Computed values

| Formula | Functional | Remark | Thermochemical onset at 0 K [eV] |
|---|---|---|---|
| the gas-phase dissociative ionization e⁻ + MoCl2Br3 → MoClBr3 + Cl⁺ + 2 e⁻ | CCSD(T)//ωB97X-D3(BJ) | not checked against measurements; some of this molecule's thresholds have a large triples correction | 14.75 |